DFT results

vacancy-compensated antipolar Pbca-Hf₀.₅Zr₀.₅O₂ (3.12 cation% Al, 3.12 cation% Y, 1.56% of O sites vacant) (no applied stress, one SQS realization with cell contents Hf₁₅Zr₁₅AlYO₆₃) was studied in r²SCAN+rVV10, where its average QTAIM atomic charge of Al equals 2.59 e, its average QTAIM atomic charge of Hf equals 2.73 e, its average QTAIM atomic charge of Zr equals 2.68 e, its average QTAIM atomic charge of Y equals 2.25 e and its average QTAIM atomic charge of O equals -1.36 e. 3C-SiC (F-43m) containing 1.8×10²¹ cm⁻³ of substitutional Te_Si (3.7% of the Si sublattice) (non-SOC calculation, ordered array of charge-neutral dopants, undoped r2SCAN cell parameters, dopant point group -43m) was studied in HSE06 on r²SCAN geometries (remark: not checked against measurements; another form is close in energy, and other methods may prefer it), where its VBM energy of the doped crystal relative to the pristine VBM, after alignment at the host cores equals -0.112 eV, its spectral weight retained by the valence band edge equals 98 %, its Te-projected weight of the valence-band edge equals 1.0 %, its conduction-band shift ΔE_c relative to the undoped crystal, aligned at the host cores equals -0.313 eV, its band-unfolding weight of the CBM state equals 98 % and its fraction of the conduction band edge state on tellurium equals 13 %. Within HSE06, interstitial chromium (Crᵢ) diffusion in baddeleyite (ZrO₂) (path: the lowest for long-range travel along one line, charge +3) (remark: not checked against measurements) is found to have a diffusion energy barrier of 2.32 eV. The model's 3 W atoms bonded to nine W and one O in the electrode in a stack of W(001)/Hf₀.₅Zr₀.₅O₂ (orthorhombic)/W(001) + 6.0 O/nm² was studied in PBEsol on r²SCAN geometries (remark: atoms' shifts narrowly missed their lab check; one small model of the interface; the stack has a lower, rebuilt form), where its mean initial-state W 4f binding energy shift relative to the electrode-interior average equals 0.18 eV, its minimum initial-state W 4f binding energy minus the mean value inside the electrode equals 0.11 eV and its maximum W 4f initial-state CLS with respect to the average line position in the electrode interior equals 0.22 eV.